1. Sc4Si2N [I4/mmm]: r²SCAN σ_abs/V for a small spherical nanoparticle in water at λ = 400–700 nm 16 μm²/μm³, σ_abs/V for a small spherical nanoparticle in water at λ = 700–1350 nm 5.7 μm²/μm³
2. Ni2NbSe3 [P21/m, No. 11]: r2SCAN+rVV10 σ_abs/V for a small spherical nanoparticle in water at λ = 400–700 nm 11 μm²/μm³, σ_abs/V for a small spherical nanoparticle in water at λ = 700–1350 nm 5.1 μm²/μm³
3. Pd3Pt4Al2 [C2/m]: r²SCAN σ_abs/V for a small spherical nanoparticle in water at λ = 400–700 nm 15 μm²/μm³, σ_abs/V for a small spherical nanoparticle in water at λ = 700–1350 nm 3.9 μm²/μm³
4. AlNi8B2 [C2/m, No. 12]: r²SCAN σ_abs/V for a small spherical nanoparticle in water at λ = 400–700 nm 21 μm²/μm³, σ_abs/V for a small spherical nanoparticle in water at λ = 700–1350 nm 4.4 μm²/μm³
5. Sn7In5 [Pmm2, No. 25]: r²SCAN σ_abs/V for a small spherical nanoparticle in water at λ = 400–700 nm 3.8 μm²/μm³, σ_abs/V for a small spherical nanoparticle in water at λ = 700–1350 nm 1.1 μm²/μm³
6. Al8Ga2Pd3 [Cmmm, No. 65]: r²SCAN σ_abs/V for a small spherical nanoparticle in water at λ = 400–700 nm 9.8 μm²/μm³, σ_abs/V for a small spherical nanoparticle in water at λ = 700–1350 nm 4.4 μm²/μm³
7. Ir5Ba2B4 [Fmmm, No. 69]: r²SCAN σ_abs/V for a small spherical nanoparticle in water at λ = 400–700 nm 15 μm²/μm³, σ_abs/V for a small spherical nanoparticle in water at λ = 700–1350 nm 4.6 μm²/μm³
8. ordered Zr0.75Ti0.25Sb [R3, No. 146]: r²SCAN σ_abs/V for a small spherical nanoparticle in water at λ = 400–700 nm 12 μm²/μm³, σ_abs/V for a small spherical nanoparticle in water at λ = 700–1350 nm 5.1 μm²/μm³
9. Ga9TiSc2 [P4/mmm, No. 123]: r²SCAN σ_abs/V for a small spherical nanoparticle in water at λ = 400–700 nm 10 μm²/μm³, σ_abs/V for a small spherical nanoparticle in water at λ = 700–1350 nm 4.6 μm²/μm³
10. NiZr6C4 [Cmcm, No. 63]: r²SCAN σ_abs/V for a small spherical nanoparticle in water at λ = 400–700 nm 15 μm²/μm³, σ_abs/V for a small spherical nanoparticle in water at λ = 700–1350 nm 6.7 μm²/μm³
11. Y3Zn9Ga2 [Immm]: r²SCAN σ_abs/V for a small spherical nanoparticle in water at λ = 400–700 nm 16 μm²/μm³, σ_abs/V for a small spherical nanoparticle in water at λ = 700–1350 nm 4.7 μm²/μm³
12. Sn3PdBa [I4mm, No. 107]: r²SCAN σ_abs/V for a small spherical nanoparticle in water at λ = 400–700 nm 15 μm²/μm³, σ_abs/V for a small spherical nanoparticle in water at λ = 700–1350 nm 6.0 μm²/μm³
13. AgCuCaGe2 [I-4m2, No. 119]: r²SCAN σ_abs/V for a small spherical nanoparticle in water at λ = 400–700 nm 16 μm²/μm³, σ_abs/V for a small spherical nanoparticle in water at λ = 700–1350 nm 11 μm²/μm³
14. Ga4V5 [I4/mmm, No. 139]: r²SCAN σ_abs/V for a small spherical nanoparticle in water at λ = 400–700 nm 9.2 μm²/μm³, σ_abs/V for a small spherical nanoparticle in water at λ = 700–1350 nm 3.1 μm²/μm³
15. Sr2Pd2Ge [C2/c]: r²SCAN σ_abs/V for a small spherical nanoparticle in water at λ = 400–700 nm 27 μm²/μm³, σ_abs/V for a small spherical nanoparticle in water at λ = 700–1350 nm 5.5 μm²/μm³
16. Sc6SnAs2S3 [C2/m]: r²SCAN σ_abs/V for a small spherical nanoparticle in water at λ = 400–700 nm 18 μm²/μm³, σ_abs/V for a small spherical nanoparticle in water at λ = 700–1350 nm 11 μm²/μm³
17. Bi2Sn6Pd [P-62m, No. 189]: r2SCAN+rVV10 σ_abs/V for a small spherical nanoparticle in water at λ = 400–700 nm 7.9 μm²/μm³, σ_abs/V for a small spherical nanoparticle in water at λ = 700–1350 nm 2.1 μm²/μm³
18. SnInPd [F-43m, No. 216]: r²SCAN σ_abs/V for a small spherical nanoparticle in water at λ = 400–700 nm 11 μm²/μm³, σ_abs/V for a small spherical nanoparticle in water at λ = 700–1350 nm 6.2 μm²/μm³
19. LaRh2SnAs [P4/nmm]: r²SCAN σ_abs/V for a small spherical nanoparticle in water at λ = 400–700 nm 18 μm²/μm³, σ_abs/V for a small spherical nanoparticle in water at λ = 700–1350 nm 6.8 μm²/μm³
20. Ru3Pt [P-6m2]: r²SCAN σ_abs/V for a small spherical nanoparticle in water at λ = 400–700 nm 6.0 μm²/μm³, σ_abs/V for a small spherical nanoparticle in water at λ = 700–1350 nm 2.4 μm²/μm³
21. Cd2AgMg [Pmmn, No. 59]: r²SCAN σ_abs/V for a small spherical nanoparticle in water at λ = 400–700 nm 8.1 μm²/μm³, σ_abs/V for a small spherical nanoparticle in water at λ = 700–1350 nm 4.0 μm²/μm³
22. Ga3Ir2Sr4 [C2/m, No. 12]: r²SCAN σ_abs/V for a small spherical nanoparticle in water at λ = 400–700 nm 24 μm²/μm³, σ_abs/V for a small spherical nanoparticle in water at λ = 700–1350 nm 6.8 μm²/μm³
23. CuPt4La2P3 [P-4m2, No. 115]: r²SCAN σ_abs/V for a small spherical nanoparticle in water at λ = 400–700 nm 14 μm²/μm³, σ_abs/V for a small spherical nanoparticle in water at λ = 700–1350 nm 7.8 μm²/μm³
24. YPdGe3 [P2/m]: r²SCAN σ_abs/V for a small spherical nanoparticle in water at λ = 400–700 nm 14 μm²/μm³, σ_abs/V for a small spherical nanoparticle in water at λ = 700–1350 nm 5.0 μm²/μm³
25. AlIrRh6 [P4/mmm, No. 123]: r²SCAN σ_abs/V for a small spherical nanoparticle in water at λ = 400–700 nm 8.2 μm²/μm³, σ_abs/V for a small spherical nanoparticle in water at λ = 700–1350 nm 1.8 μm²/μm³
26. YMgPdCu [F-43m]: r²SCAN σ_abs/V for a small spherical nanoparticle in water at λ = 400–700 nm 38 μm²/μm³, σ_abs/V for a small spherical nanoparticle in water at λ = 700–1350 nm 2.7 μm²/μm³
27. In3LaCa2 [Cmmm, No. 65]: r²SCAN σ_abs/V for a small spherical nanoparticle in water at λ = 400–700 nm 19 μm²/μm³, σ_abs/V for a small spherical nanoparticle in water at λ = 700–1350 nm 5.7 μm²/μm³
28. AlRuMg [I4mm, No. 107]: r²SCAN σ_abs/V for a small spherical nanoparticle in water at λ = 400–700 nm 16 μm²/μm³, σ_abs/V for a small spherical nanoparticle in water at λ = 700–1350 nm 6.4 μm²/μm³
29. Ir2Rh6Mo [C2/m, No. 12]: r²SCAN σ_abs/V for a small spherical nanoparticle in water at λ = 400–700 nm 6.7 μm²/μm³, σ_abs/V for a small spherical nanoparticle in water at λ = 700–1350 nm 1.7 μm²/μm³
30. BaPtZn2 [R-3m]: r²SCAN σ_abs/V for a small spherical nanoparticle in water at λ = 400–700 nm 26 μm²/μm³, σ_abs/V for a small spherical nanoparticle in water at λ = 700–1350 nm 5.9 μm²/μm³
31. Ba2Pd4InAs3 [P-4m2]: r²SCAN σ_abs/V for a small spherical nanoparticle in water at λ = 400–700 nm 27 μm²/μm³, σ_abs/V for a small spherical nanoparticle in water at λ = 700–1350 nm 7.6 μm²/μm³
32. Fr2CrBr4 [I4/mmm]: r2SCAN+U+rVV10 σ_abs/V for a small spherical nanoparticle in water at λ = 400–700 nm 0.69 μm²/μm³, σ_abs/V for a small spherical nanoparticle in water at λ = 700–1350 nm 6.1 μm²/μm³